At the r²SCAN level, Cu4KS3 in P4/mmm, #123 shows a relative surplus of electronic states immediately below the Fermi energy over those immediately above of 42.1 % and a min(DOS just below E_F, DOS just above E_F) of 0.31 per eV per atom.
According to r²SCAN, GaNiTa4 in P4/mcc, #124 has a relative surplus of electronic states immediately below the Fermi energy over those immediately above of -29.1 % and a min(DOS just below E_F, DOS just above E_F) of 0.45 per eV per atom.
According to r²SCAN, Rh3In2S2 in R-3m has a relative surplus of electronic states immediately below the Fermi energy over those immediately above of 22.5 % and a min(DOS just below E_F, DOS just above E_F) of 0.33 per eV per atom.
At the r²SCAN level, CsCu4S3 in P4/mmm, #123 shows a relative surplus of electronic states immediately below the Fermi energy over those immediately above of 30 % and a min(DOS just below E_F, DOS just above E_F) of 0.37 per eV per atom.